{"formula": "Ni2AlSi3", "sg": "Pn-3m", "case": "(111) surface, no spin", "xc": "r²SCAN", "surface energy per unit area [J/m²]": 1.5}
{"formula": "Na3SbO", "sg": "P-1", "case": "(001) surface plane", "xc": "r²SCAN", "remark": "perhaps lowered by a distortion", "surface energy per unit area [J/m²]": 0.4}
{"formula": "Sc3GaB4", "sg": "P-6m2", "xc": "r²SCAN", "density [g/cc]": 4.11, "E_compound − E_competing phases [meV per atom]": 73, "cohesive energy (E_coh) [eV/atom]": 5.74, "DOS at the Fermi level [per eV per atom]": 0.49}
{"formula": "Sc2Ti3B2C4", "sg": "P63/mmc", "case": "(20-21) surface", "xc": "r²SCAN", "remark": "perhaps lowered by a distortion", "surface energy per unit area [J/m²]": 2.7}
{"formula": "CaHf4O9", "sg": "P-1", "xc": "r²SCAN", "density [g/cc]": 8.94, "E_compound − E_competing phases [meV per atom]": 31, "cohesive energy (E_coh) [eV/atom]": 7.54}
{"formula": "ThMgSbN", "sg": "P63mc", "xc": "r²SCAN", "formation energy [eV/atom]": -1.2}
{"formula": "Mg15Zn4O19", "sg": "P63", "xc": "HSE06", "average volume per atom [Å³/atom]": 12}
{"formula": "LiBaGaAl2N4", "sg": "P42/m", "xc": "an estimate of Ce³⁺'s light (r2SCAN+U ΔSCF and a learned potential's force constants, scaled to measurement)", "estimated photon energy of 5d → 4f emission from trivalent cerium [eV]": 2.11}
{"formula": "HfTiMoO7", "sg": "P21/m", "xc": "r2SCAN+rVV10", "formation energy [eV/atom]": -2.9}
{"formula": "MgCd2ZnS4", "sg": "I-4", "xc": "r2SCAN+rVV10", "modulus of rigidity (G) [GPa]": 21, "Young's modulus E [GPa]": 57}
{"formula": "BiTa3O9", "sg": "P21/m", "xc": "r²SCAN", "modulus of rigidity (G) [GPa]": 83, "Young's modulus E [GPa]": 202}
{"formula": "BaLa4Y3Sb3Te5", "sg": "P4/mmm", "xc": "r2SCAN+rVV10", "average volume per atom [Å³/atom]": 33}
{"formula": "YScAl2O6", "sg": "Pmn21", "xc": "r²SCAN", "average volume per atom [Å³/atom]": 10}
{"formula": "KSc21Te32", "sg": "P2/m", "xc": "HSE06", "theoretical band-gap energy [eV]": 0.7}
{"formula": "Si5P3H", "sg": "R3m", "xc": "r²SCAN", "average volume per atom [Å³/atom]": 21}
{"formula": "alpha-NaAlO2", "sg": "R-3m", "xc": "derived from HSE06, and from the study of self-trapping (r2SCAN, with the carrier's self-interaction removed), with any spin-orbit correction", "theoretical separation of the self-trapped hole level from the CBM (any SOC correction included in the gap) [eV]": 4.67}
{"formula": "HfGe2O6", "sg": "P-31m", "xc": "r²SCAN", "net spin moment [μB per atom]": 0.0}
{"formula": "Nb2InC", "sg": "Cmcm", "xc": "r²SCAN", "density [g/cc]": 8.28, "cohesive energy (E_coh) [eV/atom]": 6.13, "DOS at the Fermi level [per eV per atom]": 0.531, "experimental value": "Nb2InC (P63/mmc): density 8.29 g/cm³ (X-ray diffraction)"}
{"formula": "GeSi9", "sg": "I-4", "xc": "HSE06+D3", "formation energy [eV/atom]": 0.0}
{"formula": "Al2Si2B2O5N2(PO4)(OH)", "sg": "P1", "xc": "r2SCAN+rVV10", "remark": "no self-trapped carrier was found", "self-trapped hole (STH) binding energy [eV]": 0.00}
{"formula": "KSc3S5", "sg": "Pnma", "xc": "r²SCAN", "theoretical band-gap energy [eV]": 1.7}
{"formula": "YScZn2P2O2", "sg": "R3m", "case": "interstitial H (H_i)", "xc": "the study of a defect (r2SCAN, against HSE06's band edges)", "formation energy of the defect with the Fermi level at mid-gap, under growth conditions that favour it [eV]": 0.57}
{"formula": "Rb3NbTeS3", "sg": "Pnma", "xc": "r2SCAN+rVV10", "density [g/cc]": 3.46, "cohesive energy (E_coh) [eV/atom]": 3.98}
{"formula": "CoRhO3", "sg": "R3c", "xc": "r2SCAN+U", "average volume per atom [Å³/atom]": 10}
{"formula": "Ta2FeCoSiSb", "sg": "Pmn21", "case": "(010) surface plane, nonmagnetic calculation", "xc": "r2SCAN+rVV10", "work function Φ [eV]": 4.4}
{"formula": "Zr8Sn15TcO47F", "sg": "P1", "case": "(-111) surface plane", "xc": "r²SCAN", "surface energy per unit area [J/m²]": 1.2}
{"formula": "CaPdAl6", "sg": "P4/mmm", "case": "(112) surface plane", "xc": "r²SCAN", "surface energy per unit area [J/m²]": 1.2}
{"formula": "AlBN2", "sg": "Pna21", "xc": "r²SCAN", "net spin moment [μB per atom]": 0.0}
{"formula": "Nb3Rh11Cu4", "sg": "Cmmm", "xc": "r²SCAN", "net spin moment [μB per atom]": 0.0}
{"formula": "Sm5Pt2Sb", "sg": "I4/mcm", "xc": "r²SCAN", "bulk modulus B0 [GPa]": 67}
{"formula": "RuSbAs", "sg": "Pmn21", "case": "(110) surface plane", "xc": "r²SCAN", "r²SCAN adsorption energy E_ads of molecularly adsorbed H2 [eV]": -0.64}
{"formula": "BiMg2ScO6", "sg": "R3", "xc": "HSE06", "theoretical direct gap Eg^dir [eV]": 3.63}